- an isolated pair of neutral Mg and Ru atoms, lowest electronic state found, spin-unrestricted: scalar-relativistic r²SCAN mean-square total spin ⟨S²⟩ at a distance of 1.8 Å 2.06, mean-square total spin ⟨S²⟩ at a distance of 2 Å 2.06, mean-square total spin ⟨S²⟩ at a distance of 2.2 Å 2.06, mean-square total spin ⟨S²⟩ at a distance of 2.4 Å 6.08
- pair of neutral Ga and As atoms in vacuum, lowest-lying state found, unrestricted orbitals: scalar-relativistic r²SCAN mean-square total spin ⟨S²⟩ at a distance of 0.6 Å 0.00, mean-square total spin ⟨S²⟩ at a distance of 0.7 Å 2.01, mean-square total spin ⟨S²⟩ at a distance of 0.8 Å 0.00, mean-square total spin ⟨S²⟩ at a distance of 0.9 Å 0.00, mean-square total spin ⟨S²⟩ at a distance of 1 Å 0.00, mean-square total spin ⟨S²⟩ at a distance of 1.1 Å 0.00
- pair of neutral Mn and Ga atoms in vacuum, lowest-lying state found, unrestricted orbitals: scalar-relativistic r²SCAN mean-square total spin ⟨S²⟩ at a distance of 2 Å 6.85, mean-square total spin ⟨S²⟩ at a distance of 2.2 Å 6.67
- an isolated pair of neutral O and Ni atoms, lowest electronic state found, spin-unrestricted: scalar-relativistic r²SCAN mean-square total spin ⟨S²⟩ at a distance of 0.9 Å 2.00, mean-square total spin ⟨S²⟩ at a distance of 1 Å 2.00, mean-square total spin ⟨S²⟩ at a distance of 1.1 Å 2.00, mean-square total spin ⟨S²⟩ at a distance of 1.2 Å 2.01, mean-square total spin ⟨S²⟩ at a distance of 1.3 Å 2.01, mean-square total spin ⟨S²⟩ at a distance of 1.4 Å 2.01